First-principles data

When W(CO)₆/wz-ZnO(101̄0), hydroxylated (terminal OH: 3.0 nm⁻², bridging OH: 3.0 nm⁻², H₂O: 3.0 nm⁻²) (coverage 0.75 per nm², intact) is calculated with HSE06-D3//r²SCAN+rVV10 (remark: not checked against measurements), the E_ads (negative for stable adsorption) is -0.60 eV. When GeEt4 adsorbed on hydroxylated α-Al2O3(0001), with 15.3 bridging OH per nm² (coverage 0.73 per nm², intact) is calculated with HSE06-D3//r²SCAN+rVV10 (remark: not checked against measurements), the E_ads (negative for stable adsorption) is -0.83 eV. When MoO₂Cl₂ adsorbate on a clean NiAl(110) substrate (coverage 1.08 per nm², intact) is calculated with r²SCAN+rVV10 (remark: this method missed its lab check), the E_ads (negative for stable adsorption) is -2.68 eV. When EtNH2 adsorbed on bare Mo(110) (coverage 0.89 per nm², intact) is calculated with vdW-DF2 (remark: the same calculation in r2SCAN+rVV10 missed its lab check), the E_ads (negative for stable adsorption) is -1.04 eV. We ran r²SCAN+rVV10 on BuPO3H2 adsorbed on α-cristobalite SiO2(101) with 2.4 OSiMe3 and 2.4 OH per nm² (coverage 0.61 per nm², intact) (remark: not checked against measurements; distant slab atoms move, so it may depend on the cell's size; one of several forms of this termination) and found that its E_ads (negative for stable adsorption) is -1.28 eV. When BCl3 adsorbed on Ir(111) is calculated with r²SCAN+rVV10//rev-vdW-DF2 (remark: the same calculation in rev-vdW-DF2 missed its lab check), the adsorption energy (negative values indicate binding) is -1.58 eV and the formation energy taking HCl(g), BH₃(g) and H₂(g) as reference states is -3.99 eV. When NO adsorbed on TiN(111), with a full layer of O in the places of the next N, and H on one O in three (coverage 1.08 per nm², intact) is calculated with rev-vdW-DF2 (remark: not checked against measurements; an idealized termination; a bond of the surface opens), the E_ads (negative for stable adsorption) is -1.85 eV. When SiH₂Cl₂ on Si-terminated C54 TiSi₂(111) with 10.3 preadsorbed Cl atoms per nm² (1.36 nm² cell) is calculated with RPBE//rev-vdW-DF2 (remark: the same calculation in rev-vdW-DF2 missed its lab check on clean surfaces; the surface itself rearranges; the layer rearranges into a lower form than its reference; an adsorbed state may be short-lived; the layer has a lower arrangement that the search missed; may include a further rebuilding of the surface), the adsorption energy (negative values indicate binding) is 0.17 eV. When SiCl₄/bixbyite-In₂O₃(111) (clean surface) (coverage 0.56 per nm², intact) is calculated with ωB97M-V//r²SCAN+rVV10 (remark: not checked against measurements; at best metastable, as a reacted form is lower in r2SCAN+rVV10), the E_ads (negative for stable adsorption) is -0.77 eV. We ran ωB97M-V//r²SCAN+rVV10 on Al(CH3)3 on Cl-capped Ge(111) (one Cl per top Ge) (coverage 0.80 per nm², intact) (remark: not checked against measurements; counts from the monomer, though the vapour can be largely dimers) and found that its E_ads (negative for stable adsorption) is -0.40 eV. When HF adsorbed on the bare (111) facet of Ni (coverage 1.20 per nm², intact) is calculated with r²SCAN+rVV10 (remark: this method missed its lab check), the E_ads (negative for stable adsorption) is -0.26 eV. We ran rev-vdW-DF2 on CH₃ adsorbed on the (101̄2) facet of NbSi₂ with Si as the terminating layer (remark: this method missed its lab check) and found that its adsorption energy (negative values indicate binding) is -2.55 eV and its E_form using CH₄ gas and H₂ gas as references is -0.09 eV.